First-principles data

Task: estimate the scalar-relativistic MP2 result for the isolated neutral Kr–Tc diatomic system (lowest-energy electronic solution found, classical scattering integral over the repulsive part of the pair potential, energy as E_CM) (remark: not checked against measurements; less sure, as one determinant describes the pair poorly).
Answer: momentum-transport cross section for collisions at 100 eV 4.76 Å², momentum-transport cross section for collisions at 300 eV 3.01 Å², momentum-transport cross section for collisions at 1000 eV 1.63 Å² and momentum-transport cross section for collisions at 3000 eV 0.849 Å²

Q: What does scalar-relativistic CCSD(T) give for the isolated neutral Ti–Se diatomic system (lowest-energy electronic solution found, classical scattering integral over the repulsive part of the pair potential, energy as E_CM) (remark: not checked against measurements; less sure, as one determinant describes the pair poorly)?
A: The momentum-transport cross section for collisions at 100 eV is 3.92 Å², the momentum-transport cross section for collisions at 300 eV is 2.37 Å², the momentum-transport cross section for collisions at 1000 eV is 1.18 Å² and the momentum-transport cross section for collisions at 3000 eV is 0.586 Å².

Task: estimate the scalar-relativistic LDA result for an isolated pair of neutral Ca and Zn atoms (lowest electronic state found, classical scattering by the repulsive part of the potential, by centre-of-mass energy) (remark: not checked against measurements).
Answer: momentum-transport cross section for collisions at 100 eV 3.43 Å², momentum-transport cross section for collisions at 300 eV 1.99 Å², momentum-transport cross section for collisions at 1000 eV 1.03 Å² and momentum-transport cross section for collisions at 3000 eV 0.517 Å²

Q: What does scalar-relativistic CCSD(T) give for the isolated neutral O–W diatomic system (lowest-energy electronic solution found, classical scattering integral over the repulsive part of the pair potential, energy as E_CM) (remark: not checked against measurements)?
A: The momentum-transport cross section for collisions at 100 eV is 2.71 Å², the momentum-transport cross section for collisions at 300 eV is 1.72 Å², the momentum-transport cross section for collisions at 1000 eV is 0.913 Å² and the momentum-transport cross section for collisions at 3000 eV is 0.445 Å².